formula & space group & system & theory & largest lasting moment of a d shell in the paramagnet [μB] & largest instantaneous moment of a d shell [μB] \\
\hline
Ti$_{3}$PtSi$_{4}$ & Pm & neutral Ti-site vacancy (site 1 of 3), periodic cell with 32 atoms & PBEsol+DMFT & 0.159 & 1.654 \\
Zr3Rh2PdAl3 & P31m & Pt substituting for Rh, 1 in 6 & PBEsol+DMFT & 0.035 & 1.225 \\